When orthorhombic technetium zinc silicide Tc2ZnSi3 [Amm2] is calculated with a learned potential, at 300 K with vibrations, on a structure that the potential relaxed and DFT didn't, the volume at 300 K with vibrations by a learned potential is 13.04 Å³ per atom.
We ran a learned potential, at 300 K with vibrations, on a structure that the potential relaxed and DFT didn't on Al2W3N6 [Cm] and found that its volume at 300 K with vibrations by a learned potential is 9.77 Å³ per atom.
When tetragonal intermetallic Hf3W2Tc4Zn [P4/mmm] is calculated with a learned potential, at 300 K with vibrations, on a structure that the potential relaxed and DFT didn't, the volume at 300 K with vibrations by a learned potential is 16.47 Å³ per atom.
We ran a learned potential, at 300 K with vibrations, on a structure that the potential relaxed and DFT didn't on MgIr2Zn5 [P4/mmm] and found that its volume at 300 K with vibrations by a learned potential is 14.16 Å³ per atom.
We ran a learned potential, at 300 K with vibrations, on a structure that the potential relaxed and DFT didn't on tetragonal intermetallic Cu4AgZn4Ga [P4/m] and found that its volume at 300 K with vibrations by a learned potential is 13.59 Å³ per atom.
We ran a learned potential, at 300 K with vibrations, on a structure that the potential relaxed and DFT didn't on monoclinic W10O3N15 [Cm] and found that its volume at 300 K with vibrations by a learned potential is 10.31 Å³ per atom.
When orthorhombic intermetallic LaPdCu2 [Pmma] is calculated with a learned potential, at 300 K with vibrations, on a structure that the potential relaxed and DFT didn't, the volume at 300 K with vibrations by a learned potential is 18.10 Å³ per atom.
When monoclinic ordered Zr2Ta0.5Nb0.5N3 [Pm] is calculated with a learned potential, at 300 K with vibrations, on a structure that the potential relaxed and DFT didn't, the volume at 300 K with vibrations by a learned potential is 11.45 Å³ per atom.